* MgHf2Sn intermetallic (P4/mmm, #123): OFR2 formation energy per atom -0.19 eV per atom
* ScY2Ga2N5 (scandium yttrium gallium nitride) (R3m, #160): GGA-PBEsol formation energy per atom -1.05 eV per atom
* Cs2MgGeTe4 (I-42m, #121): TM formation energy per atom -0.77 eV per atom
* MgTaN2 (magnesium tantalum nitride) (R-3m, #166): PET-OMat-S (machine-learned potential) formation energy per atom -1.14 eV per atom
* NaBaAgSnTeS3 (P1, #1): GGA-PBEsol formation energy per atom -0.91 eV per atom
* CdZnAl4O8 (cadmium zinc aluminum oxide) (F-43m, #216): r²SCAN formation energy per atom -2.78 eV per atom
* TiSi2C3 (P3m1, #156): r²SCAN formation energy per atom -0.30 eV per atom
* MgCuNi2C (magnesium copper nickel carbide) (P4/mmm, #123): GGA-PBEsol formation energy per atom -0.05 eV per atom
* BeOsSn intermetallic (I4mm, #107): PET-OMat-S (machine-learned potential) formation energy per atom 0.04 eV per atom
* Na3PO4 (trisodium phosphate) (I-42m, #121): SevenNet-0 (machine-learned potential) formation energy per atom -2.20 eV per atom [lab value: Na3PO4 (P-421c): formation enthalpy -460 kcal/mol (298 K)]
* RuPtAgAl3 intermetallic (Amm2, #38): HSE formation energy per atom -0.54 eV per atom
* InPbO3 (indium lead oxide) (P-31m, #162): GGA-PBEsol formation energy per atom -1.13 eV per atom
* SbScO3 (R3m): vdW-DF-cx formation energy per atom -2.52 eV per atom
* MgHf2Ir3 (P4/mmm): AM05 formation energy per atom -0.78 eV per atom
* LaGaSeS (Pm, #6): r2SCAN+D3(BJ) formation energy per atom -1.67 eV per atom
* LaPt3Ga4 (P4/mmm): N12 formation energy per atom -0.81 eV per atom
* Sr2Pt2GaGe (P4mm): SevenNet-l3i5 (machine-learned potential) (remark: doubtful: it relaxed to a cell whose proportions differ from the given one's by over 8%) formation energy per atom -0.77 eV per atom
* ZnMg3S3Se (R3m, #160): r2SCAN+D3(BJ)-ATM (remark: doubtful: it includes the strain energy of another functional's geometry) formation energy per atom -1.45 eV per atom
* AuCuInGaTe4 (I-4, #82): PET-OMat-S (machine-learned potential) formation energy per atom -0.26 eV per atom
* Mg4CoPt3Sb4 (P-43m): GGA-PBEsol formation energy per atom -0.57 eV per atom
* LaInOSe2 (Aem2): MS1 formation energy per atom -1.90 eV per atom
* Mg3Ir2Cu intermetallic (Cmmm, #65): vdW-DF-cx formation energy per atom -0.21 eV per atom
* CsBiS2 (cesium bismuth sulfide) (R-3m, #166): vdW-DF-C09 formation energy per atom -1.06 eV per atom
* SrZn4Pd intermetallic (P-6m2, #187): r2SCAN+SOC formation energy per atom -0.37 eV per atom
* Ca4PBiBr2 (P2/m, #10): r²SCAN formation energy per atom -1.66 eV per atom
* GdIr2Ga2 intermetallic (I4/mmm, #139): HSE formation energy per atom -0.83 eV per atom
* BaCuO2 (barium cuprate) (Cmcm, #63): r2SCAN+D3(BJ) formation energy per atom -1.87 eV per atom
* CaY2F8 (calcium yttrium fluoride) (C2/m, #12): SCAN+rVV10 (remark: doubtful: it relaxed to a cell whose proportions differ from the given one's by over 8%) formation energy per atom -4.38 eV per atom
* MgHf2Ti (P4/mmm): r2SCAN+SOC formation energy per atom 0.05 eV per atom
* CaCu2Sn2 (C2/m): r²SCAN formation energy per atom -0.34 eV per atom
* ScZr2Al6 intermetallic (P6/mmm, #191): HSE (remark: doubtful: it includes the strain energy of another functional's geometry) formation energy per atom -0.51 eV per atom
* ordered Hf0.5Zr0.5Ag (P4mm, #99): LAK formation energy per atom -0.02 eV per atom